Calculated properties

compound; case; method; remark; thermodynamically stable charge state with EF at the valence band maximum of amorphous ZrO2 [e]; q(EF = E_CBM), a-ZrO2 [e]
oxygen vacancy near the a-ZrO2/a-Al2O3 interface; 1.8 angstroms inside the ZrO2 (amorphous) from interface 1; r²SCAN; "one site in one model; shallow levels aren't counted; a lower structure may be missing"; 2; 0.00